Simulation summary

When CaCu2In (Pmma) is calculated with r²SCAN, the V/N is 19.1 Å3/atom. When Ti2PtN (R-3m) is calculated with GGA-PBEsol (remark: without LO-TO splitting), the maximum zone-center phonon frequency (no LO-TO splitting) is 620 cm-1. When ZnZrMg (P4/nmm) (biaxial ε_∥ = +1.2%, (001) plane) is calculated with r²SCAN, the electronic DOS in a window of about ±0.2 eV centered on the Fermi energy is 0.568 states/eV per atom, the energy relative to the unstrained structure is 2.017 meV per atom and the mean in-plane stress σ_∥ (positive = tensile) is 1.181 GPa. When RuV2TiN4 (P-3m1) is calculated with LDA (remark: doubtful: it includes the strain energy of another functional's geometry), the ΔH_f is -1.42 eV/atom. When RbCO3 (R-3c) (-3.6% biaxial strain in the (11-20) plane, other dimensions held) is calculated with OFR2 (remark: doubtful: the average over energy may be far from the value at the Fermi level itself, and can even change the other way), the electronic DOS in a window of about ±0.2 eV centered on the Fermi energy is 1.092 states/eV per atom. We ran SCAN on Na3Ag3Sb2 (R-3m) and found that its ΔH_f is -0.31 eV/atom. When lanthanum oxytelluride (La2O2Te) (P-3m1) is calculated with LDA, the electron band mass is 0.68 m_e. We ran SevenNet-0 (machine-learned potential) on V2CGe (C2/m) (remark: doubtful) and found that its relative energy E_rel (reference: P63/mmc structure) is 4.92 meV per atom.